PBEsol predicts that a neutral nitrogen interstitial in Sc3Ag4Ge2 (P31m, #157) (27-atom supercell, elemental reference states) has a ΔEf of -0.63 eV. HSE03 gives a neutral aluminum vacancy in Ca2AlGeP (P21/m, #11) (30-atom supercell) (remark: doubtful) a total magnetic moment per cell of 0.500 Bohr magnetons and a maximum spin magnetic moment on a single atom of 0.123 Bohr magnetons. SOGGA predicts that chlorine at the selenium position (next to 2 Pt and 1 Ta) in a sheet of TaPtS2Se2 (doped with 25% chlorine) (remark: doubtful) has a work function of 5.16 eV. HSE06 gives a neutral calcium vacancy (site 2 of 3) in Ca5In (P4/mmm, #123) (24-atom supercell) a DOS within ~0.4 eV of EF of 0.733 states/eV per atom. BEEF-vdW gives Ca2Nb4Ir3Pt (Amm2, #38) a DOS within ~0.4 eV of EF of 0.633 states/eV per atom. evGW0@r²SCAN predicts that a neutral aluminum vacancy in YInAlN3 (P21, #4) (36-atom supercell) has a theoretical largest eigenvalue gap in the neighborhood of the Fermi level of 1.364 eV and a theoretical occupied-unoccupied gap of 1.364 eV. WC gives SrGaTaO5 (C2/c, #15) a directionally averaged hole effective mass (harmonic mean) of 2.518 mₑ. HSE06 predicts that Y3Rh2Sn (P4/mmm, #123) has a DOS within ~0.2 eV of EF of 0.315 states/eV per atom. r²SCAN+rVV10 gives a (110)-oriented V3Cr5 surface (P4/mmm, #123) (10.1 Å thick film) a work function of 4.94 eV. r²SCAN+rVV10 predicts that a neutral arsenic vacancy (site 3 of 4) in Ga2AlPAs2 (P3m1, #156) (48-atom supercell) (remark: doubtful: the moment doesn't fit the electron count, so bands are partly filled on this k-mesh) has a total magnetic moment per cell of 0.778 Bohr magnetons and a maximum spin magnetic moment on a single atom of 0.055 Bohr magnetons. PBEsol predicts that a (110)-oriented Ba3ZnN2O surface (P4/mmm, #123) (11.5 Å thick film) has an E_vac − E_CBM of 1.99 eV. PBEsol+DMFT predicts that VSnO2 (R-3m, #166) has a maximum dynamically screened moment of a d shell in the paramagnetic state of 1.976 Bohr magnetons and a maximum short-time (τ = 0) d-shell moment of 2.191 Bohr magnetons. MACE-MPA-0 (machine-learned potential) gives the (100) surface of ZrTiGeSi3 (C2) (8.7 Å film) an E_surf of 1.53 J/m². HSE06 gives zinc-blende CdS a theoretical largest eigenvalue gap in the neighborhood of the Fermi level of 2.176 eV and a theoretical occupied-unoccupied gap of 2.176 eV. In the lab, it shows a band gap of 2.42 eV (sphalerite, 298 K). r2SCAN gives a (100)-oriented Li3UO4 surface (I4/mmm, #139) (6.7 Å thick film) a maximum spin magnetic moment on a single atom of 1.339 Bohr magnetons. r2SCAN gives a (010)-oriented fergusonite LuNbO4 surface (10.8 Å thick film) an ionization potential (IP) of 7.49 eV. r2SCAN predicts that the (100) surface of AgIBr2 (C2/m) (7.4 Å film) has an E_vac − E_CBM of 4.92 eV. r²SCAN+SOC predicts that titanium at the tantalum position (site 2 of 2) in Ta3Nb4C7 (R-3m, #166) (doped with 16.7% titanium) has a DOS within ~0.4 eV of EF of 0.327 states/eV per atom. r2SCAN predicts that GeCr2VS6 (R3, #146) has a DOS within ~0.4 eV of EF of 0.259 states/eV per atom, a spin polarization near the Fermi level of 37.00 % and a maximum spin magnetic moment on a single atom of 2.945 Bohr magnetons. evGW0@r²SCAN gives a 2D form of SrI2 (R-3m, #166) (thickness 1 layer) a theoretical direct gap Eg,dir of 7.860 eV. r2SCAN predicts that a (100)-oriented Sr2Pt2Al3 surface (C2/m, #12) (14.6 Å thick film) has a ⟨dNN⟩ of 2.684 Å, a vertical distance between the film's topmost and bottommost nuclei of 12.97 Å and a minimum interatomic distance of 2.478 Å. SevenNet-l3i5 (machine-learned potential) gives a neutral antimony vacancy (9-fold site) in K2NaInSb2 (Cmce, #64) (24-atom supercell, elemental reference states) a ΔEf of 1.02 eV. r2SCAN predicts that a neutral Si vacancy in Y5SnSi2 (I4/mcm) (32-atom cell) has an average outward breathing displacement of the defect's nearest neighbours of 0.025 Å and a largest displacement of a host atom of 0.056 Å. LDA predicts that a (101)-oriented Sc5ZrAu4 surface (P4/mmm, #123) (9.8 Å thick film) (remark: doubtful: it includes the strain energy of another functional's geometry) has an E_surf of 1.71 J/m².